DFT results

* CuAg2Sn (space group I4/mmm): PET-MAD-S 1.6 (machine-learned potential) atomic volume 17.3 Å³/atom
* SrCu2Sn2 (space group C2/m, monoclinic): DFT (LDA) electronic density of states near the Fermi level (within about 0.2 eV) 0.411 states/eV per atom
* Ta2WO8 (space group Cm, monoclinic), (001) plane strained biaxially by +1.5%: DFT (r2SCAN) E(ε) − E(0) 10.04 meV/atom, average in-plane stress (tensile positive) 7.732 GPa
* In4Al3P4Sb3 (space group R3m, rhombohedral): DFT (r2SCAN) atomic volume 27.2 Å³/atom
* Rh5Sn (space group R32, rhombohedral): DFT-PBEsol incompressibility 250 GPa
* SnZrF6 (space group R-3, rhombohedral): DFT (r2SCAN) calculated E_g (direct) 4.638 eV
* CaScS2 (space group R-3m, rhombohedral): DFT (LDA) electronic density of states near the Fermi level (within about 0.2 eV) 0.392 states/eV per atom, mean Fermi speed 5.467 10⁵ m/s
* Cd4ZnS4Se (space group R3m), +1.2% biaxial strain in the (0001) plane: DFT-PBEsol (remark: without LO-TO splitting) highest-frequency Γ mode without LO–TO splitting 314 cm^-1
* Si6C4SnGe (space group Cm): optPBE-vdW calculated band gap 0.00 eV
* Na3ZnF6 (space group R3, rhombohedral): hybrid DFT (HSE06) atomic volume 13.2 Å³/atom
* Sn6S5Se (space group C2/m, monoclinic), using the Pb6S5Se cell parameters: DFT (r2SCAN) nearest-neighbor distance averaged over all atoms 2.783 Å, average distance from the Sn site to its 6 nearest neighbors 3.010 Å
* ordered AgMgInTe0.5Se2.5 (space group P1, triclinic): mBEEF electron band mass 0.15 mₑ
* TaHf2Mo3Al2 (space group C2, monoclinic): DFT (r2SCAN) electronic density of states near the Fermi level (within about 0.2 eV) 1.023 states/eV per atom
* Ba4AuGa (space group P4/mmm, tetragonal): DFT (r2SCAN) (remark: doubtful) electronic density of states near the Fermi level (within about 0.2 eV) 1.034 states/eV per atom
* Sr2AlNbO6 (space group Fm-3m): SevenNet-0 (machine-learned potential) formation energy per atom -2.98 eV atom⁻¹
* Al4N3P (space group Cm, monoclinic): DFT (r2SCAN) formation energy per atom -1.11 eV atom⁻¹
* barium zincate (BaZnO2) (space group Cmcm, orthorhombic), (010) plane strained biaxially by +2%: DFT-PBEsol static dielectric constant κ 21.4
* Pb3GeS3Se (space group Pmmm, orthorhombic): DFT (r2SCAN) formation energy per atom -0.51 eV atom⁻¹
* AuIn2 (space group Fm-3m, cubic), (110) plane strained biaxially by -0.5%: r2SCAN+SOC electronic density of states near the Fermi level (within about 0.2 eV) 0.325 states/eV per atom, mean Fermi speed 11.51 10⁵ m/s, E(ε) − E(0) 0.025 meV/atom, average in-plane stress (tensile positive) -0.258 GPa
* TiAgGa (space group Amm2, orthorhombic), using the ScAgGa cell parameters: HSE03 calculated band gap 0.00 eV
* NbPdSi (space group P-62m, hexagonal): DFT (r2SCAN) electronic density of states near the Fermi level (within about 0.2 eV) 0.815 states/eV per atom
* BaSrHfS4 (space group P21/m, monoclinic): DFT (r2SCAN) formation energy per atom -2.15 eV atom⁻¹
* AcCuSeO6 (space group P312, trigonal), using the AcCuTeO6 cell parameters: AM05+U largest single-site spin moment (m_max) 0.840 μB
* Na3ClBr2 (space group P-3m1, trigonal): hybrid DFT (HSE06) formation energy per atom -1.81 eV atom⁻¹
* In4N2PSb (space group P3m1, trigonal), (0001) plane strained biaxially by -1%: r2SCAN+D3(BJ)-ATM average in-plane stress (tensile positive) -1.075 GPa
* ScAuAg (space group I4mm, tetragonal): hybrid DFT (HSE06) electronic density of states near the Fermi level (within about 0.2 eV) 0.281 states/eV per atom, mean Fermi speed 6.790 10⁵ m/s, Hill shear modulus 49.61 GPa, E_Hill 129.2 GPa, elastic stiffness coefficient c11 140.1 GPa, elastic stiffness coefficient c12 102.5 GPa
* Cu2HgSnTe4 (space group I-42m, tetragonal): DFT (r2SCAN) formation energy per atom -0.19 eV atom⁻¹
* SrIn4 (space group I4/mmm, tetragonal): DFT (r2SCAN) a 4.914 Å, c 12.10 Å, ρ 6.215 g cm⁻³, nearest-neighbor distance averaged over all atoms 3.041 Å
* Na2AsPS4 (space group P1), +2% uniaxial strain along [001]: r2SCAN+D3(BJ) (remark: without LO-TO splitting) highest-frequency Γ mode without LO–TO splitting 512 cm^-1
* Rb2CaPbO4 (space group P2/m, monoclinic): optB88-vdW formation energy per atom -1.99 eV atom⁻¹
* In6ZnGeN8 (space group P-42m, tetragonal): PET-OMAD-S (machine-learned potential) formation energy per atom -0.04 eV atom⁻¹
* GaSiO3 (space group P-31m, trigonal): DFT-PBEsol (remark: without LO-TO splitting) highest-frequency Γ mode without LO–TO splitting 797 cm^-1